{"formula": "Lu3Pd", "sg": "Pnma", "case": "(110) surface", "xc": "r2SCAN+rVV10", "surface energy [J/m^2]": 1.42}
{"formula": "MgCd2MnTe4", "sg": "I-4", "case": "(110) surface plane", "xc": "r2SCAN", "surface energy [J/m^2]": 0.33}
{"formula": "LiMnPd14S16", "sg": "Cm", "case": "(123) surface", "xc": "r2SCAN", "remark": "may be polar", "surface energy [J/m^2]": 0.84}
{"formula": "Ti6IrSnO", "sg": "Pmn2_1", "case": "(201) surface plane", "xc": "PBEsol", "surface energy [J/m^2]": 2.11}
{"formula": "CoRuGa2", "sg": "Fm-3m", "case": "(111) surface plane", "xc": "r2SCAN", "surface energy [J/m^2]": 1.72}
{"formula": "Cu3Sn", "sg": "P63/mmc", "case": "(30-31) surface", "xc": "r2SCAN+rVV10", "surface energy [J/m^2]": 1.34}
{"formula": "Zn2Ga2O5", "sg": "P6_3/mmc", "case": "(11-21) surface plane", "xc": "r2SCAN", "surface energy [J/m^2]": 1.18}
{"formula": "Cu3TaTe4 (copper tantalum telluride)", "sg": "P3m1", "case": "(0001) surface plane", "xc": "r2SCAN+rVV10", "surface energy [J/m^2]": 0.18}
{"formula": "SrCa(O2)(OH)2", "sg": "C2/m", "case": "(11-3) surface plane", "xc": "r2SCAN", "surface energy [J/m^2]": 0.43}
{"formula": "KPtGa6", "sg": "P4/nmm", "case": "(001) surface", "xc": "r2SCAN", "surface energy [J/m^2]": 0.70}
{"formula": "Cu4BeSi2S7", "sg": "Cc", "case": "(150) surface plane", "xc": "r2SCAN", "remark": "may be polar", "surface energy [J/m^2]": 0.54}
{"formula": "CaPbTe2", "sg": "I4_1/amd", "case": "(100) surface plane", "xc": "r2SCAN+rVV10", "surface energy [J/m^2]": 0.37}
{"formula": "InSbSe3", "sg": "Pnma", "case": "(001) surface plane", "xc": "r2SCAN+rVV10", "surface energy [J/m^2]": 0.19}
{"formula": "HfNiB2", "sg": "Cmcm", "case": "(150) surface, no spin", "xc": "r2SCAN", "surface energy [J/m^2]": 2.77}
{"formula": "Sc2BeAs", "sg": "Pmmn", "case": "(001) surface plane", "xc": "PBEsol", "surface energy [J/m^2]": 0.84}
{"formula": "K2NH2", "sg": "C2", "case": "(10-1) surface plane", "xc": "r2SCAN+rVV10", "surface energy [J/m^2]": 0.13}
{"formula": "Pd7Se2", "sg": "P21/c", "case": "(001) surface", "xc": "r2SCAN", "remark": "perhaps lowered by a distortion", "surface energy [J/m^2]": 1.02}
{"formula": "Zr3SiO8", "sg": "I-42m", "case": "(100) surface plane", "xc": "r2SCAN", "surface energy [J/m^2]": 1.50}
{"formula": "alpha-molybdenum(VI) oxide", "sg": "Pnma", "case": "(101) surface plane", "xc": "r2SCAN+U", "surface energy [J/m^2]": 0.24}
{"formula": "PdXe35", "sg": "P-6m2", "case": "(11-20) surface plane", "xc": "r2SCAN+rVV10", "remark": "perhaps lowered by a distortion", "surface energy [J/m^2]": 0.04}
{"formula": "W18C19", "sg": "P-6", "case": "(23-50) surface plane", "xc": "r2SCAN", "surface energy [J/m^2]": 3.40}
{"formula": "TaSbO5", "sg": "P21/c", "case": "(100) surface", "xc": "r2SCAN", "surface energy [J/m^2]": 1.01}
{"formula": "Ca5Pd24Ag3", "sg": "Cmm2", "case": "(001) surface plane", "xc": "r2SCAN", "surface energy [J/m^2]": 1.41}
{"formula": "RuSiAsP", "sg": "Pnma", "case": "(101) surface plane", "xc": "PBEsol", "surface energy [J/m^2]": 1.51}